Simulation summary

InAlGaH9 in P3m1 was studied in DFT (PBE) (remark: doubtful: the cell and its end members may not have kept one structure), where its mixing energy relative to GaAl2H9 and GaIn2H9 in the P-3m1 structure equals 9.859 meV atom⁻¹.